| compound | symmetry | case | functional | remark | result |
|---|---|---|---|---|---|
| Ti–N bond cleavage in Ti(OH)$_{3}$-NHTi(OH)$_{3}$ (a cluster model of an oxidized titanium nitride surface) by H$_{3}$PO$_{4}$ in aqueous solution | - | 3 extra explicit H2O, [etchant] = 1 M, incoming ligand coordinates to the metal first | ωB97M-V/SMD//B3LYP-D4 | this method missed its lab check; no saddle was found, so a constrained structure stands in for it; includes the metal's uptake of water; the metal may hold too few waters; forms with a further bridge, which can be much lower, were left out | electronic energy ΔE$_{el}$ of the second TS (H transfer with rupture of the Ti–N bond) referenced to the infinitely separated reactants -122.7 kJ mol⁻¹ |
| substitutional Al_Si at the coincidence-site interface of C54-structure TiSi$_{2}$(001) with a graphene bilayer | - | 0.59 nm² of interface per solute atom, supercell of 1:4 surface unit cells, rotated 0.1°, graphene strain -2.8% and -3.4%, cell setting with a shortest and c longest | r²SCAN+rVV10 | the same calculation in r2SCAN missed its lab check; an idealized interface, with no sites tried inside the graphene; the fracture surfaces are metastable | change in Griffith work of interfacial separation per solute atom (Rice-Wang, negative if embrittling), solute on the TiSi$_{2}$ fracture surface 0.07 eV; change in interfacial work of separation ΔW$_{sep}$ per area, solute on the TiSi$_{2}$ side after fracture 0.02 J/m^2 |
| aqueous cleavage of the Si-O bond of Si-OH at a bridgehead of the cage Si(OSiH2O)3SiH (a cluster model of SiO2) by H3PO4 | - | 3 additional explicit water molecules, 1 M etchant, associative mechanism | ωB97M-V/C-PCM//B3LYP-D4 | this method missed its lab check; in ωB97M-V/SMD it lies below a neighboring minimum, so is no barrier from that side | relative free energy of the second transition structure (H transfer) at 25 °C, with the sum of the isolated reactants set to zero 64.7 kJ mol⁻¹ |
| wurtzite ZnO | P63mc | Ag on Zn's site next to Al on Zn's site, charge +1, spin 1/2, about C1 symmetry, nucleus: O with 3 Zn at 1.94 to 1.99 Å and 1 Ag at 2.13 Å, 2.13 Å from the atom with the most spin | r²SCAN on HSE06 geometries | in a test radical the isotropic part was over 25% off the all-electron value | ¹⁷O A$_{iso}$ -17.2 MHz; electron–nuclear dipolar coupling constant T for ¹⁷O (A∥ = A$_{iso}$ + 2T) -16.9 MHz |
| SiO$_{2}$/Si$_{3}$N$_{4}$ stack | - | N atom (bonded to 3 Si at 1.77 to 1.81 Å; 4.6 Å from the defect's centre; 5.2 Å into the amorphous Si3N4 from the other interface) at an N vacancy (charge 0; spin moment 1 μB; 6.2 Å into the amorphous Si3N4 from the interface) in a stack | r²SCAN ΔSCF on HSE06 geometries | atoms' shifts narrowly missed their lab check; one small model of the interface; the mean of any spin-split line | N 1s core-level shift relative to the same atom in the defect-free structure 0.25 eV |
| TiTaN$_{2}$ | I4$_{1}$/amd | vacancy-assisted Be migration, ordered-alloy cell, substitutional defect at N as a complex with a N monovacancy | optB86b-vdW on r²SCAN geometries | not checked against measurements | binding energy of the solute–vacancy pair (positive values mean binding) 0.55 eV |
| monoclinic ZrO$_{2}$:(N,Cl) (P21/c, N on 1.56% and Cl on 1.56% of anion sites) | - | Zr$_{32}$O$_{62}$NCl supercell, zero stress | HSE06 hybrid DFT | not checked against measurements | mean high-frequency relative permittivity 4.60 |
| elementary step SiH$_{4}$(ads) + Cl(ads) → SiH$_{3}$(ads) + HCl(ads) on NiSi(111) (Ni/Si termination) precovered with 6.9 Cl atoms/nm² | - | surface cell area 1.16 nm² | rev-vdW-DF2 | this method missed its lab check on clean surfaces' barriers; the surface itself rearranges; DFT didn't follow the whole path | activation barrier for the back reaction starting from separately adsorbed products 1.19 eV |
| gaseous InMe(OEt) | - | name: ethoxo(methyl)indium | binary-encounter-Bethe (BEB) theory on G0W0 levels//ωB97X-D3(BJ) | not checked against measurements | σ$_{ion}$ (total, electron impact, 50 eV) 15.0 Å²; σ$_{ion}$ (total, electron impact, 70 eV) 16.0 Å²; σ$_{ion}$ (total, electron impact, 100 eV) 15.6 Å²; σ$_{ion}$ (total, electron impact, 200 eV) 12.7 Å²; σ$_{ion}$ (total, electron impact, 500 eV) 7.65 Å²; σ$_{ion}$ (total, electron impact, 1000 eV) 4.70 Å² |
| baddeleyite (zirconia) | - | N-Nb pair ($\mathrm{N_{O}}$–$\mathrm{Nb_{Zr}}$), charge +1, spin 1/2, on the O site with 3 Zr at a mean 2.09 Å, about C1 symmetry, nucleus: Zr with 6 O at 2.03 to 2.27 Å and 1 N at 2.25 Å, 2.25 Å from the atom with the most spin | PBEsol on HSE06 geometries | this charge is never the stable one | Voronoi spin population of the atom -0.007 electrons |
| amorphous oxide of Ga and Zn in the atomic ratio 1:5 | - | O atom (neighbours Zn at 1.92 Å (which has 3 O), Zn at 1.95 Å (4 O), Zn at 2.01 Å (4 O), Zn at 2.20 Å (4 O)), sample 2, generated by quenching, no defect introduced, smeared by 1 eV, energy axis anchored to the peak position measured for ZnO | r²SCAN with a full core hole | not checked against measurements; a learned potential made the glass | X-ray absorption cross-section σ at O K-edge peak 1 of 3 1.16 Mb; X-ray absorption cross-section σ at the 2nd of 3 O K-edge peaks 0.96 Mb; O K-edge XANES peak cross-section (peak 3 of 3) 0.49 Mb |
| polar Pca2₁ ZrO$_{2}$ containing Sc on 12.5% of cation sites together with compensating O-site vacancies on 3.12% of O sites | - | ε = +2% (biaxial), (001) film, Zr$_{28}$Sc$_{4}$O$_{62}$ SQS supercell, uniform P reversal, oxygen moving across the cation planes via a Pbcm structure | DFT-LDA | not checked against measurements; the polar phase is strongly distorted | ferroelectric switching barrier 161.9 meV per formula unit; energy of the polarization-reversed state with respect to the starting state, for a fixed dopant arrangement 12.5 meV per formula unit; P$_{sp}$ (half the switching charge along c) 73.7 μC/cm² |
| NH$_{3}$ adsorbed on ethylbenzene-precovered Ru(10$\bar{1}$5) (1.8 PhEt/nm²) | - | 1.69 nm² cell, PhEt: ethylbenzene | rev-vdW-DF2 | - | smallest bond length between N of the adsorbate and Ru of the surface 2.21 Å; N–H bond length in the adsorbate 1.02 Å |
| pentatitanium trisilicide | P6$_{3}$/mcm | In dopant on a Si site, Δμ$_{i}$ ≤ 0 and vacancy E$_{f}$ ≥ 0 as the only bounds on the rich limits, no limits from other compounds | PBEsol on r²SCAN geometries | not checked against measurements | solution energy of In under Ti-rich conditions, relative to bulk In 0.12 eV; solution energy of In under Si-rich conditions, relative to bulk In 2.36 eV |
| titanium nitride | Fm$\bar{3}$m | vacancy-assisted K migration, substitutional on the Ti site, paired with V_Ti | PBEsol on r²SCAN geometries | not checked against measurements; activation energies built on it missed their lab check | migration barrier in all three dimensions 3.72 eV; energy of the highest solute–vacancy exchange transition state above the lowest-energy solute–vacancy pair 2.16 eV |
| second transition state in the aqueous cleavage of the Si-O bond of Si-OH at a corner of the cube Si8O12, whose other corners bear H (a cluster model of SiO2) by HF2⁻ | - | 3 further explicit waters, etchant at 1 mol/L, associative path; at this point: 2 H transfers | ωB97M-V/SMD//B3LYP-D4 | - | Wiberg index of the scissile Si–O bond to the leaving group 0.61; central Si atomic charge (IAO) 1.93 e; IAO charge on the leaving O -0.77 e |
| ZB indium phosphide | - | P self-interstitial, charge -1, C2 symmetry, local vibrational mode: the highest of 4 found about its light atoms, mainly a stretch of P-P | RPBE at r²SCAN's lattice | may depend on the cell's size and k-points | vibrational frequency in the harmonic approximation 459 cm⁻¹ |
| reaction Sc(cyclo[CCHCHCHCH])(Me-amd)(Cp)* → Sc(Me-amd)(Cp)* + cyclo[CCHCHCHCH]* on Sc/Si-terminated ScSi(010) (axes c < a < b) | - | Me-amd: N,N'-dimethylacetamidinate | r²SCAN+rVV10//rev-vdW-DF2 | the same calculation in rev-vdW-DF2 missed its lab check; an adsorbate's ring lies on the surface, and has nearly left its metal; the saddle is mainly another motion than the bond's breaking | E$_{a}$ from the adsorbed reactant 0.31 eV |
| a regular Si-Si bond with added H and OH near the interface of SiO2 on Si0.75Ge0.25(001) strained to Si | - | 1.6 Å into the Si0.75Ge0.25 from interface 1 | r2SCAN meta-GGA | one site in one model; a lower structure may be missing; its depth differs with its charge; not checked against measurements | binding energy (positive if bound) relative to a free H atom and a free OH radical (charge +2 before and after) 6.36 eV; binding energy (positive if bound) relative to a free H atom and a free OH radical (charge +1 before and after) 6.16 eV; binding energy (positive if bound) relative to a free H atom and a free OH radical (charge 0 before and after) 5.60 eV; binding energy (positive if bound) relative to a free H atom and a free OH radical (Fermi level at the VBM of Si0.75Ge0.25) 5.60 eV; binding energy (positive if bound) relative to a free H atom and a free OH radical (Fermi level at mid-gap of Si0.75Ge0.25) 5.60 eV; binding energy (positive if bound) relative to a free H atom and a free OH radical (Fermi level at the CBM of Si0.75Ge0.25) 5.60 eV |
| amorphous Ga-Zn oxide (Ga:Zn = 1:2) | - | O atom (bonded to 1 Ga and 3 Zn; 2.73 Å from the defect) at an O vacancy holding two H (charge 0; as two H on metals; the missing O was bonded to 1 Ga and 3 Zn; nearest metals Zn at 2.0 Å, Ga at 2.2 Å, Zn at 2.3 Å, Zn at 2.3 Å and Ga at 3.3 Å) | HSE06 on r²SCAN geometries | such values missed their lab check; a learned potential made the glass | ¹⁷O quadrupole coupling constant (C_Q) 2.53 MHz |
| H:3C-SiC(001) (2×1 reconstruction) | - | neutral N atom on Si's site, 1.52 nm² surface cell | r²SCAN+rVV10 | - | mean N–host bond length at a top-layer site stripped of its H 1.66 Å |
| amorphous oxide of Ga and Zn in the atomic ratio 1:1 | - | O atom (bonded to 2 Ga and 2 Zn; 3.02 Å from the defect) at an O vacancy holding two H (charge 0; as two H on metals; the missing O was bonded to 2 Ga and 1 Zn; nearest metals Ga at 1.8 Å, Ga at 1.9 Å, Zn at 2.4 Å, Zn at 2.6 Å and Ga at 3.4 Å) | LAK on r²SCAN geometries | such values missed their lab check; a learned potential made the glass; includes a lasting rearrangement of the glass | ¹⁷O quadrupole coupling constant (C_Q) -1.74 MHz |
| near-interface Si vacancy at pseudomorphic Ge on Si(001) | - | d = 4.8 Å into Si from interface 1, 4 bonded Si neighbours | HSE06 hybrid DFT | one site in one model | net spin magnetic moment in charge state -1 1 Bohr magnetons; minimum silicon–silicon separation across the vacancy in the -1 charge state 2.75 Å; peak single-atom spin from Hirshfeld population analysis, on Si, in the -1 charge state 0.25 Bohr magnetons |
| bare Pt(111) slab | - | C atom (bonded to 2 H, O and C) of intact adsorbed EtOH, at a coverage of 0.94/nm² | r²SCAN+rVV10 | - | length of the shortest carbon–hydrogen bond 1.09 Å; longest C–H bond length 1.10 Å; C-O bond distance 1.46 Å; internuclear distance of the carbon-carbon bond 1.50 Å; height h above the top non-H atom of the adsorbate-free slab 3.1 Å |